PBEsol ΔSCF on r2SCAN+rVV10 geometries gives a surface Zr atom (bonded to 6 O, and to O of the adsorbate; 1.1 Å below the adsorbate-free surface's top heavy atom) beside the adsorbed product of the step O-Hf(C5H5)(NMe2)2* + H2O → O-Hf(C5H5)(NMe2)(OH)* + HNMe2 (earlier: HfCp(NMe2)3 binds at O-H and loses NMe2 as HNMe2) on hydroxylated monoclinic ZrO₂(001) surface (7.5 bridging OH/nm²) (coverage 0.93 per nm²) (remark: its lab check passed, but had no case like this; the product may have lower forms; less sure, as electrons probably drifted into a level that the hole pulls down; less sure for a transition metal in a compound) a zirconium 3d5/2 core-electron binding energy shift (ΔCEBE) from the same level in the substrate of -0.20 eV.